First-principles data

| compound | symmetry | case | method | lowest zone-centre optic mode frequency (negative when imaginary) [1/cm] |
|---|---|---|---|---|
| Sc₂Au₄Cd₃ | P-3m1, no. 164 | - | PBEsol | 35.25 |
| Cd₅HgSe₄Te₂ | P3m1, no. 156 | - | Stillinger-Weber (force field) | 27.91 |
| CdLa₂MnO₆ | R-3, no. 148 | - | PBEsol | 96.99 |
| Ba₄CuAuSb₂ | P4/mmm, no. 123 | - | PET-OMat-S (machine-learned potential) | 32.88 |
| Fe5WSi4 | P4/mmm | - | PET-OMat-S (machine-learned potential) | 76.97 |
| CdZn₆S₇ | R3m, no. 160 | - | Stillinger-Weber (force field) | 33.61 |
| PbMg₂Cl₆ | P-31m, no. 162 | - | PBEsol | 47.12 |
| CsKMgPb | Ama2, no. 40 | - | PET-OMAD-S (machine-learned potential) | 33.06 |
| Pd₆AuCu₂Sn₃ | Pmmm, no. 47 | -0.75% (010) biaxial strain | r²SCAN | 55.60 |
| Sr₂MgBr₆ | C2/m, no. 12 | - | PET-MAD-S 1.6+D3(BJ) (machine-learned potential) | 41.23 |
| Co2AlSn2 | P-3m1 | - | PBEsol | 123.2 |
| TaNbS₅ | Immm, no. 71 | - | MACE-MPA-0 (machine-learned potential) | -138.8 |